First-principles data

evGW0@r2SCAN predicts that BiAlO4 (space group Cmcm, #63) has a computed energy band gap of 2.02 eV.
WC gives AlAg2Y (space group Fm-3m, #225) a computed energy band gap of 0.00 eV.